Relaxed structures from a DFT study of HfCp2Cl2 adsorbed on Hf/N-terminated HfN(100)

They can include metastable forms and reference structures, such as a clean host or a free molecule. Learned potentials proposed many of the starting structures, and made any amorphous part.

A slab (C10Cl2H10Hf61N60, net moment 0.9 μB), relaxed in rev-vdW-DF2 with the first 60 atoms held:
143
Lattice="13.205 0 0 -6.2141 11.6514 0 0 0 27.5" pbc="T T F"
N 0.01 0 6
Hf 8.166 0.388 6
N 3.117 0.777 6
Hf 11.273 1.165 6
N 6.224 1.554 6
Hf 1.175 1.942 6
N 9.331 2.33 6
Hf 4.282 2.719 6
N -0.767 3.107 6
Hf 7.389 3.495 6
N 2.34 3.884 6
Hf 10.496 4.272 6
N 5.447 4.661 6
Hf 0.398 5.049 6
N 8.554 5.437 6
Hf 3.505 5.826 6
N -1.544 6.214 6
Hf 6.613 6.603 6
N 1.563 6.991 6
Hf -3.485 7.379 6
N 4.671 7.768 6
Hf -0.378 8.156 6
N 7.778 8.544 6
Hf 2.729 8.933 6
N -2.32 9.321 6
Hf 5.836 9.71 6
N 0.787 10.098 6
Hf -4.262 10.486 6
N 3.894 10.875 6
Hf -1.155 11.263 6
Hf 0.01 0 8.265
N 8.166 0.388 8.265
Hf 3.117 0.777 8.265
N 11.273 1.165 8.265
Hf 6.224 1.554 8.265
N 1.175 1.942 8.265
Hf 9.331 2.33 8.265
N 4.282 2.719 8.265
Hf -0.767 3.107 8.265
N 7.389 3.495 8.265
Hf 2.34 3.884 8.265
N 10.496 4.272 8.265
Hf 5.447 4.661 8.265
N 0.398 5.049 8.265
Hf 8.554 5.437 8.265
N 3.505 5.826 8.265
Hf -1.544 6.214 8.265
N 6.613 6.603 8.265
Hf 1.563 6.991 8.265
N -3.485 7.379 8.265
Hf 4.671 7.768 8.265
N -0.378 8.156 8.265
Hf 7.778 8.544 8.265
N 2.729 8.933 8.265
Hf -2.32 9.321 8.265
N 5.836 9.71 8.265
Hf 0.787 10.098 8.265
N -4.262 10.486 8.265
Hf 3.894 10.875 8.265
N -1.155 11.263 8.265
Hf 8.165 0.39 10.53
Hf 11.27 1.167 10.531
Hf 1.175 1.943 10.532
Hf 4.282 2.72 10.53
Hf 7.39 3.495 10.53
Hf 10.497 4.271 10.53
Hf 0.401 5.046 10.532
Hf 3.506 5.824 10.531
Hf 6.62 6.615 10.532
Hf -3.49 7.4 10.541
Hf -0.389 8.163 10.532
Hf 2.728 8.933 10.531
Hf 5.847 9.702 10.529
Hf -4.258 10.466 10.532
Hf -1.162 11.249 10.529
N 3.114 0.77 10.575
N 6.219 1.548 10.571
N 9.33 2.331 10.565
N -0.767 3.106 10.565
N 2.342 3.883 10.566
N 5.452 4.666 10.57
N 8.556 5.444 10.564
N -1.546 6.218 10.565
N 1.559 6.993 10.571
N 4.672 7.768 10.57
N 7.778 8.546 10.58
N -2.321 9.321 10.578
N 0.785 10.098 10.569
N 3.899 10.872 10.571
N -6.2 11.647 10.575
Hf 0.007 0.003 12.719
Hf 3.117 0.78 12.72
Hf 6.228 1.557 12.719
Hf 9.332 2.33 12.718
Hf -0.767 3.107 12.72
Hf 2.34 3.884 12.721
Hf 5.445 4.657 12.719
Hf 8.557 5.431 12.709
Hf -1.542 6.208 12.709
Hf 1.566 6.989 12.72
Hf 4.669 7.767 12.719
Hf 0.788 10.097 12.719
Hf 3.89 10.877 12.719
N 6.609 6.594 12.83
N -3.483 7.368 12.839
N -0.371 8.15 12.836
Hf 7.777 8.543 12.818
Hf -2.318 9.32 12.817
N 5.825 9.716 12.822
N -4.266 10.502 12.808
N -1.149 11.274 12.817
N 8.164 0.389 12.86
N 11.272 1.164 12.86
N 1.175 1.94 12.861
N 4.284 2.718 12.858
N 7.389 3.495 12.859
N 10.497 4.273 12.857
N 0.4 5.048 12.86
N 3.507 5.825 12.86
N 2.729 8.932 12.859
Cl 7.578 8.665 15.448
Cl -2.213 9.562 15.443
H 8.726 5.888 15.508
H -1.864 6.587 15.483
C 9.348 6.105 16.375
C -2.496 6.467 16.362
H -4.439 11.489 16.947
Hf -3.751 8.485 17.201
C 8.873 6.166 17.717
C -2.089 6.763 17.696
C -4.304 10.793 17.772
H -1.086 7.037 18.011
H 7.873 5.905 18.052
H 6.833 9.978 18.084
H -2.104 10.944 18.211
C -5.324 9.995 18.37
C -3.07 10.497 18.43
C -3.225 6.547 18.538
C -4.723 9.206 19.379
C -3.334 9.516 19.418
H -3.237 6.626 19.621
H 7.972 8.475 20.003
H -2.598 9.068 20.081

A slab (C10Cl2H10Hf61N60, net moment 0.9 μB), relaxed in rev-vdW-DF2 with the first 60 atoms held:
143
Lattice="13.205 0 0 -6.2141 11.6514 0 0 0 27.5" pbc="T T F"
N 0.01 0 6
Hf 8.166 0.388 6
N 3.117 0.777 6
Hf 11.273 1.165 6
N 6.224 1.554 6
Hf 1.175 1.942 6
N 9.331 2.33 6
Hf 4.282 2.719 6
N -0.767 3.107 6
Hf 7.389 3.495 6
N 2.34 3.884 6
Hf 10.496 4.272 6
N 5.447 4.661 6
Hf 0.398 5.049 6
N 8.554 5.437 6
Hf 3.505 5.826 6
N -1.544 6.214 6
Hf 6.613 6.603 6
N 1.563 6.991 6
Hf -3.485 7.379 6
N 4.671 7.768 6
Hf -0.378 8.156 6
N 7.778 8.544 6
Hf 2.729 8.933 6
N -2.32 9.321 6
Hf 5.836 9.71 6
N 0.787 10.098 6
Hf -4.262 10.486 6
N 3.894 10.875 6
Hf -1.155 11.263 6
Hf 0.01 0 8.265
N 8.166 0.388 8.265
Hf 3.117 0.777 8.265
N 11.273 1.165 8.265
Hf 6.224 1.554 8.265
N 1.175 1.942 8.265
Hf 9.331 2.33 8.265
N 4.282 2.719 8.265
Hf -0.767 3.107 8.265
N 7.389 3.495 8.265
Hf 2.34 3.884 8.265
N 10.496 4.272 8.265
Hf 5.447 4.661 8.265
N 0.398 5.049 8.265
Hf 8.554 5.437 8.265
N 3.505 5.826 8.265
Hf -1.544 6.214 8.265
N 6.613 6.603 8.265
Hf 1.563 6.991 8.265
N -3.485 7.379 8.265
Hf 4.671 7.768 8.265
N -0.378 8.156 8.265
Hf 7.778 8.544 8.265
N 2.729 8.933 8.265
Hf -2.32 9.321 8.265
N 5.836 9.71 8.265
Hf 0.787 10.098 8.265
N -4.262 10.486 8.265
Hf 3.894 10.875 8.265
N -1.155 11.263 8.265
Hf 8.146 0.383 10.532
Hf 11.274 1.165 10.532
Hf 1.172 1.943 10.532
Hf 4.293 2.712 10.533
Hf 7.38 3.483 10.529
Hf 10.497 4.272 10.53
Hf 0.396 5.049 10.531
Hf 3.506 5.825 10.531
Hf 6.614 6.602 10.53
Hf -3.486 7.38 10.531
Hf -0.371 8.168 10.532
Hf 2.716 8.939 10.529
Hf 5.838 9.708 10.531
Hf -4.263 10.486 10.53
Hf -1.135 11.269 10.542
N 0.009 -0.001 10.565
N 3.122 0.776 10.564
N 6.225 1.552 10.579
N 9.326 2.324 10.575
N -0.769 3.108 10.566
N 2.344 3.881 10.571
N 5.448 4.659 10.569
N 8.552 5.43 10.571
N -1.541 6.221 10.57
N 1.563 6.992 10.57
N 4.666 7.77 10.571
N 7.779 8.543 10.565
N -2.316 9.326 10.564
N 0.788 10.099 10.58
N 3.888 10.876 10.575
Hf 0.009 0 12.719
Hf 3.11 0.775 12.709
Hf 9.334 2.332 12.72
Hf -0.766 3.106 12.721
Hf 2.337 3.884 12.719
Hf 5.446 4.661 12.719
Hf 8.556 5.443 12.719
Hf -1.545 6.21 12.719
Hf 1.564 6.989 12.719
Hf 4.675 7.765 12.718
Hf 7.777 8.545 12.718
Hf -2.327 9.321 12.709
Hf 3.898 10.873 12.719
N 8.182 0.392 12.808
Hf 6.223 1.555 12.818
N 4.274 2.722 12.837
N 7.396 3.507 12.816
N -0.384 8.149 12.83
N 2.74 8.926 12.821
Hf 0.786 10.097 12.82
N -1.166 11.26 12.839
N 11.271 1.164 12.861
N 1.173 1.942 12.86
N 10.495 4.273 12.858
N 0.397 5.05 12.86
N 3.505 5.825 12.859
N 6.614 6.601 12.86
N -3.486 7.379 12.859
N 5.835 9.707 12.86
N -4.263 10.487 12.856
H 3.666 0.648 15.393
Cl 6.402 1.776 15.446
Cl 0.987 9.979 15.446
H -1.961 9.656 15.497
C 3.813 0.049 16.292
C -2.093 10.327 16.346
H 3.075 11.478 17.075
Hf -0.064 11.554 17.197
C 3.841 0.576 17.616
H 8.276 2.243 17.658
C -1.864 9.965 17.703
C 8.544 0.036 17.837
H 3.604 1.597 17.904
H -1.635 8.967 18.068
C 8.016 1.309 18.15
C -2.066 11.141 18.492
H 1.895 9.65 18.694
C 1.677 10.714 18.661
C 7.024 1.153 19.15
C 0.748 11.417 19.484
H 6.435 1.95 19.598
H -2.044 11.192 19.576
H 0.129 10.973 20.257

A slab (C10Cl2H10Hf61N60, net moment 0.9 μB), relaxed in rev-vdW-DF2 with the first 60 atoms held:
143
Lattice="13.205 0 0 -6.2141 11.6514 0 0 0 27.5" pbc="T T F"
N 0.01 0 6
Hf 8.166 0.388 6
N 3.117 0.777 6
Hf 11.273 1.165 6
N 6.224 1.554 6
Hf 1.175 1.942 6
N 9.331 2.33 6
Hf 4.282 2.719 6
N -0.767 3.107 6
Hf 7.389 3.495 6
N 2.34 3.884 6
Hf 10.496 4.272 6
N 5.447 4.661 6
Hf 0.398 5.049 6
N 8.554 5.437 6
Hf 3.505 5.826 6
N -1.544 6.214 6
Hf 6.613 6.603 6
N 1.563 6.991 6
Hf -3.485 7.379 6
N 4.671 7.768 6
Hf -0.378 8.156 6
N 7.778 8.544 6
Hf 2.729 8.933 6
N -2.32 9.321 6
Hf 5.836 9.71 6
N 0.787 10.098 6
Hf -4.262 10.486 6
N 3.894 10.875 6
Hf -1.155 11.263 6
Hf 0.01 0 8.265
N 8.166 0.388 8.265
Hf 3.117 0.777 8.265
N 11.273 1.165 8.265
Hf 6.224 1.554 8.265
N 1.175 1.942 8.265
Hf 9.331 2.33 8.265
N 4.282 2.719 8.265
Hf -0.767 3.107 8.265
N 7.389 3.495 8.265
Hf 2.34 3.884 8.265
N 10.496 4.272 8.265
Hf 5.447 4.661 8.265
N 0.398 5.049 8.265
Hf 8.554 5.437 8.265
N 3.505 5.826 8.265
Hf -1.544 6.214 8.265
N 6.613 6.603 8.265
Hf 1.563 6.991 8.265
N -3.485 7.379 8.265
Hf 4.671 7.768 8.265
N -0.378 8.156 8.265
Hf 7.778 8.544 8.265
N 2.729 8.933 8.265
Hf -2.32 9.321 8.265
N 5.836 9.71 8.265
Hf 0.787 10.098 8.265
N -4.262 10.486 8.265
Hf 3.894 10.875 8.265
N -1.155 11.263 8.265
Hf 8.167 0.388 10.531
Hf 11.273 1.164 10.53
Hf 1.178 1.939 10.532
Hf 4.283 2.717 10.531
Hf 7.397 3.507 10.533
Hf 10.492 4.293 10.542
Hf 0.387 5.056 10.532
Hf 3.505 5.826 10.531
Hf 6.624 6.595 10.528
Hf -3.481 7.359 10.532
Hf -0.385 8.142 10.53
Hf 2.727 8.934 10.53
Hf 5.833 9.711 10.532
Hf -4.262 10.487 10.532
Hf -1.155 11.264 10.53
N 0.01 -0.001 10.566
N 3.119 0.776 10.566
N 6.229 1.559 10.57
N 9.333 2.337 10.563
N -0.769 3.111 10.564
N 2.336 3.886 10.571
N 5.448 4.661 10.571
N 8.555 5.439 10.58
N -1.545 6.214 10.58
N 1.562 6.991 10.569
N 4.675 7.765 10.571
N 7.781 8.54 10.575
N -2.323 9.314 10.575
N 0.781 10.092 10.571
N 3.892 10.875 10.565
Hf 0.011 -0.001 12.719
Hf 3.116 0.777 12.721
Hf 6.222 1.551 12.719
Hf 9.335 2.323 12.709
Hf -0.765 3.1 12.709
Hf 2.343 3.881 12.719
Hf 5.445 4.66 12.719
Hf 1.565 6.99 12.719
Hf 4.667 7.77 12.718
Hf 7.775 8.547 12.719
Hf -2.32 9.325 12.72
Hf 0.791 10.102 12.719
Hf 3.895 10.874 12.718
N 7.386 3.487 12.833
N 10.498 4.261 12.839
N 0.406 5.043 12.835
Hf 8.552 5.437 12.819
Hf -1.542 6.212 12.82
N 6.6 6.61 12.819
N -3.489 7.395 12.808
N -0.372 8.167 12.818
N 8.166 0.388 12.859
N 11.274 1.165 12.856
N 1.177 1.94 12.86
N 4.284 2.718 12.86
N 3.505 5.825 12.859
N 2.727 8.933 12.86
N 5.834 9.708 12.86
N -4.262 10.484 12.861
N -1.154 11.262 12.858
H 9.466 2.899 15.369
Cl 8.333 5.606 15.447
Cl -1.424 6.423 15.447
H -1.098 3.492 15.468
C 10.069 3.029 16.267
C -1.763 3.341 16.318
Hf 10.212 5.354 17.196
H -2.583 8.505 17.212
H 8.072 7.722 17.46
C 9.549 3.036 17.593
C -1.396 3.552 17.676
H 8.53 2.793 17.882
C -2.953 7.758 17.91
H -0.397 3.779 18.04
C 8.91 7.349 18.043
C 10.639 3.335 18.468
C -2.149 6.978 18.797
C 8.847 6.303 19.005
H -1.081 7.091 18.961
H 7.946 5.799 19.345
C -3.03 6.094 19.493
H 10.596 3.335 19.552
H -2.746 5.424 20.298

A slab (C10Cl2H10Hf61N60), relaxed in rev-vdW-DF2 with the first 60 atoms held:
143
Lattice="13.205 0 0 -6.2141 11.6514 0 0 0 27.5" pbc="T T F"
N 0.01 0 6
Hf 8.166 0.388 6
N 3.117 0.777 6
Hf 11.273 1.165 6
N 6.224 1.554 6
Hf 1.175 1.942 6
N 9.331 2.33 6
Hf 4.282 2.719 6
N -0.767 3.107 6
Hf 7.389 3.495 6
N 2.34 3.884 6
Hf 10.496 4.272 6
N 5.447 4.661 6
Hf 0.398 5.049 6
N 8.554 5.437 6
Hf 3.505 5.826 6
N -1.544 6.214 6
Hf 6.613 6.603 6
N 1.563 6.991 6
Hf -3.485 7.379 6
N 4.671 7.768 6
Hf -0.378 8.156 6
N 7.778 8.544 6
Hf 2.729 8.933 6
N -2.32 9.321 6
Hf 5.836 9.71 6
N 0.787 10.098 6
Hf -4.262 10.486 6
N 3.894 10.875 6
Hf -1.155 11.263 6
Hf 0.01 0 8.265
N 8.166 0.388 8.265
Hf 3.117 0.777 8.265
N 11.273 1.165 8.265
Hf 6.224 1.554 8.265
N 1.175 1.942 8.265
Hf 9.331 2.33 8.265
N 4.282 2.719 8.265
Hf -0.767 3.107 8.265
N 7.389 3.495 8.265
Hf 2.34 3.884 8.265
N 10.496 4.272 8.265
Hf 5.447 4.661 8.265
N 0.398 5.049 8.265
Hf 8.554 5.437 8.265
N 3.505 5.826 8.265
Hf -1.544 6.214 8.265
N 6.613 6.603 8.265
Hf 1.563 6.991 8.265
N -3.485 7.379 8.265
Hf 4.671 7.768 8.265
N -0.378 8.156 8.265
Hf 7.778 8.544 8.265
N 2.729 8.933 8.265
Hf -2.32 9.321 8.265
N 5.836 9.71 8.265
Hf 0.787 10.098 8.265
N -4.262 10.486 8.265
Hf 3.894 10.875 8.265
N -1.155 11.263 8.265
Hf 8.185 0.393 10.538
Hf 11.258 1.175 10.525
Hf 1.166 1.947 10.525
N 9.326 2.334 10.548
Hf 4.281 2.718 10.531
Hf 7.4 3.489 10.52
Hf 10.501 4.254 10.538
Hf 0.394 5.037 10.536
Hf 3.502 5.828 10.529
Hf 6.613 6.604 10.53
Hf -3.481 7.378 10.53
Hf -0.376 8.155 10.531
Hf 2.737 8.943 10.536
Hf 5.827 9.716 10.524
Hf -4.257 10.483 10.532
Hf -1.152 11.26 10.53
N 0.005 0.003 10.583
N 3.114 0.778 10.569
N 6.23 1.551 10.571
N -0.769 3.101 10.598
N 2.338 3.881 10.569
N 5.45 4.659 10.569
N 8.559 5.433 10.571
N -1.543 6.205 10.575
N 1.562 6.992 10.57
N 4.672 7.771 10.569
N 7.775 8.546 10.568
N -2.315 9.318 10.565
N 0.795 10.102 10.575
N 3.899 10.88 10.6
Hf 3.124 0.77 12.716
N 11.279 1.164 12.748
Hf 6.22 1.554 12.718
Hf 2.346 3.884 12.717
Hf 5.446 4.661 12.714
Hf 8.552 5.441 12.718
Hf -1.541 6.215 12.723
Hf 1.567 6.989 12.718
Hf 4.673 7.762 12.717
Hf 7.787 8.541 12.716
Hf -2.318 9.32 12.72
Hf 0.788 10.096 12.723
Hf -6.195 11.645 12.729
N 8.165 0.381 12.834
N 1.194 1.933 12.805
Hf 9.309 2.343 12.789
Hf -0.757 3.093 12.834
N 7.367 3.509 12.807
N 10.501 4.278 12.834
N 5.853 9.696 12.803
Hf 3.913 10.873 12.833
N 4.284 2.717 12.859
N 0.403 5.047 12.851
N 3.505 5.826 12.861
N 6.615 6.601 12.858
N -3.481 7.376 12.862
N -0.374 8.154 12.859
N 2.734 8.931 12.853
N -4.259 10.484 12.864
N -1.15 11.261 12.862
H 10.141 1.853 14.725
C 9.244 2.371 15.206
Cl -0.628 2.549 15.457
Cl 4.533 11.045 15.453
H 7.963 0.549 15.739
H 10.179 4.391 15.746
C 8.421 1.482 16.06
C 9.6 3.526 16.064
Hf 10.613 1.579 16.932
C 8.209 2.147 17.293
C 8.916 3.373 17.295
H 0.431 1.418 18
H 6.114 10.734 17.983
H 7.631 1.755 18.128
H 8.964 4.067 18.133
C 11.956 0.016 18.398
C -0.561 1.243 18.407
C 10.655 0.218 18.951
C 11.789 2.241 18.964
H -1.158 3.283 19.138
H 3.687 11.104 19.115
C 10.565 1.596 19.331
H 9.732 2.06 19.849
